Computed values

CoTa₂F₁₂ (P1̄) was studied in r2SCAN+U+rVV10, where its mean Bader charge (Co) equals 1.61 e, its mean Bader charge (Ta) equals 3.28 e and its mean Bader charge (F) equals -0.68 e.